DFT results

Calculations on SnOS [P2₁3] with PET-OMAD-S (machine-learned potential) yield a polycrystalline P-wave velocity of 4.888 km/s, a S-wave velocity of the polycrystalline material of 2.131 km/s and a ΘD (elastic) of 286.9 K. Calculations on NaAu3S2 [Fd-3m] with MACE-MPA-0 (machine-learned potential) (remark: doubtful: the cell is unstable against strain in DFT) yield a polycrystalline P-wave velocity of 1.866 km/s, a S-wave velocity of the polycrystalline material of 0.331 km/s and a ΘD (elastic) of 40.90 K. Calculations on silver metaantimonate [Fd3̄m] with PET-MAD-S 1.6+D3(BJ) (machine-learned potential) yield a polycrystalline P-wave velocity of 5.889 km/s, a S-wave velocity of the polycrystalline material of 3.207 km/s and a ΘD (elastic) of 446.7 K. With rigid-ion Morse (force field), we obtain for ordered Mg₀.₅Zn₀.₅Al₂O₄ [F4̄3m] a polycrystalline P-wave velocity of 8.946 km/s, a S-wave velocity of the polycrystalline material of 4.502 km/s and a ΘD (elastic) of 713.2 K. With PET-OMAD-S (machine-learned potential), we obtain for the Pd-Li compound Pd₃Li [Pm3̄m] a polycrystalline P-wave velocity of 4.708 km/s, a S-wave velocity of the polycrystalline material of 2.337 km/s and a ΘD (elastic) of 325.0 K. With MACE-MPA-0 (machine-learned potential), we obtain for ordered NaTa₀.₅Nb₀.₅O₃ [Fm3̄m] a polycrystalline P-wave velocity of 7.629 km/s, a S-wave velocity of the polycrystalline material of 4.286 km/s and a ΘD (elastic) of 607.7 K. Calculations on lead monoselenide [Fm3̄m] (cell parameters taken from PbS) with PBEsol yield a polycrystalline P-wave velocity of 3.749 km/s, a S-wave velocity of the polycrystalline material of 1.978 km/s and a ΘD (elastic) of 223.3 K. In experiments on unstrained PbSe (Fm-3m), the longitudinal speed of sound is 3200 m/s, or 3.2 km/s (300 K, ultrasonic pulse-echo), the transverse speed of sound is 1750 m/s (300 K, ultrasonic pulse-echo) and the Debye temperature is 138 K (200 K, calorimetric). Calculations on Cs2NaAlCl6 [Fm-3m] with PET-OMat-S+D3(BJ) (machine-learned potential) yield a polycrystalline P-wave velocity of 3.654 km/s, a S-wave velocity of the polycrystalline material of 2.099 km/s and a ΘD (elastic) of 231.2 K. With LDA, we obtain for ordered AlP₀.₂₅As₀.₇₅ [Amm2] a polycrystalline P-wave velocity of 6.277 km/s, a S-wave velocity of the polycrystalline material of 3.573 km/s and a ΘD (elastic) of 423.8 K. Calculations on Fe3Ge [Pm-3m] with CHGNet 0.3.0 (machine-learned potential) yield a polycrystalline P-wave velocity of 3.943 km/s, a S-wave velocity of the polycrystalline material of 1.550 km/s and a ΘD (elastic) of 230.6 K. With PET-OMat-S (machine-learned potential), we obtain for the Ru-Ti compound RuTi [Pm3̄m] (cell parameters taken from RuAl) a polycrystalline P-wave velocity of 7.130 km/s, a S-wave velocity of the polycrystalline material of 3.844 km/s and a ΘD (elastic) of 535.6 K. Calculations on palladium monosilicide [Pm3̄m] with PBE yield a polycrystalline P-wave velocity of 4.865 km/s, a S-wave velocity of the polycrystalline material of 1.780 km/s and a ΘD (elastic) of 247.2 K. With LDA, we obtain for rock-salt SnS [Fm-3m] a polycrystalline P-wave velocity of 4.539 km/s, a S-wave velocity of the polycrystalline material of 2.556 km/s and a ΘD (elastic) of 297.8 K. As measured, SnS (Pnma) has a longitudinal speed of sound of 3715 m/s (ultrasonic pulse echo), a transverse speed of sound of 1701 m/s (ultrasonic pulse echo) and a Debye temperature of 198 K (from elastic constants, ultrasonic pulse echo). With MACE-MPA-0 (machine-learned potential), we obtain for the Al-Ni compound Al₂Ni [Fm3̄m] a polycrystalline P-wave velocity of 6.562 km/s, a S-wave velocity of the polycrystalline material of 3.546 km/s and a ΘD (elastic) of 475.6 K. Calculations on B₂AlAs₃ [Imm2] with PBEsol yield a polycrystalline P-wave velocity of 6.771 km/s, a S-wave velocity of the polycrystalline material of 4.082 km/s and a ΘD (elastic) of 528.9 K. Calculations on the Lu-Au-Sn compound LuAuSn [F4̄3m] with PET-OMAD-S (machine-learned potential) yield a polycrystalline P-wave velocity of 3.513 km/s, a S-wave velocity of the polycrystalline material of 1.824 km/s and a ΘD (elastic) of 211.8 K.